We ran r2SCAN+rVV10 on a surface O atom (bonded to H and 2 Al; donating an H bond to O; 2.5 Å below the adsorbate-free surface's top heavy atom) beside intact adsorbed SiH2 on amorphous Al$_{2}$O$_{3}$ surface with OH at an areal density of 7.2 nm⁻² (adsorbed at an areal density of 0.90/nm²) (remark: one small patch, and a learned potential made the glass; the surface is metastable, as it has a lower form; at best metastable, as a reacted form is lower; a bond of the surface opens) and found that its bond length O-H is 1.00 Å, its shortest bond length O-Al is 1.79 Å, its longest bond length O-Al is 1.80 Å and its hydrogen-bond length from H to its acceptor (donated to O) is 1.71 Å.
We ran r2SCAN+rVV10 on an O atom (in C6H15HfO3; bonded to H and Hf; accepting an H bond from O) of the adsorbed product of the step O-Hf(OiPr)3* + H2O → O-Hf(OH)(OiPr)2* + iPrOH (earlier: Hf(OiPr)4 monomer binds at O-H and loses OiPr as iPrOH) on SiO$_{2}$(101) (α-cristobalite, single SiOH: 4.9 nm⁻²) (adsorbed at an areal density of 0.61/nm²) (remark: the product may have lower forms) and found that its bond length O-H is 0.96 Å, its bond length O-Hf is 2.03 Å, its hydrogen-bond length from H to its acceptor (accepted from O) is 1.82 Å and its height above the adsorbate-free surface's top heavy atom is 1.5 Å.
When an O atom (bonded to H and O, and to Hf of the surface; donating an H bond to O) of intact adsorbed H2O2 on hydroxylated ($\bar{1}$11) surface of monoclinic HfO$_{2}$ with 2.3 terminal and 2.3 bridging OH groups per nm² (adsorbed at an areal density of 0.76/nm²) is calculated with r2SCAN+rVV10, the bond length O-H is 1.02 Å, the bond length O-O is 1.45 Å, the bond length O-Hf (to the surface) is 2.30 Å, the hydrogen-bond length from H to its acceptor (donated to O) is 1.57 Å and the height above the adsorbate-free surface's top heavy atom is 0.4 Å.
When a surface O atom (bonded to H and In; accepting an H bond from O; 0.1 Å above the adsorbate-free surface's top heavy atom) beside intact adsorbed pyridine on amorphous InGaZnO$_{4}$ surface with OH at an areal density of 6.9 nm⁻² (adsorbed at an areal density of 0.86/nm²) is calculated with r2SCAN+rVV10 (remark: one small patch, and a learned potential made the glass; the surface is metastable, as it has a lower form; a bond of the surface opens), the bond length O-H is 0.96 Å, the bond length O-In is 2.07 Å and the hydrogen-bond length from H to its acceptor (accepted from O) is 1.91 Å.
We ran r2SCAN+rVV10 on a surface O atom (bonded to H and 3 Zn; level with the surface's top heavy atom; one of 6 alike) of hydroxylated w-ZnO(0001) with a bridging OH coverage of 5.6 nm⁻² (remark: the slab has an unscreened polarization field) and found that its bond length O-H is 0.96 Å, its shortest bond length O-Zn is 2.09 Å and its longest bond length O-Zn is 2.21 Å.